| compound | symmetry | method | computed energy gap [eV] |
|---|---|---|---|
| PdAs2 | C2/c | HSEsol | 0.83 |
| tetragonal Ba2Mg3CdAs4 | P-4m2, No. 115 | HSE06+D3 | 1.06 |
| rhombohedral SnGeTe2 | R3m, No. 160 | DFT-HSE06 | 0.65 |
| Cs3VO4 | Pnma | DFT-HSE06 | 5.41 |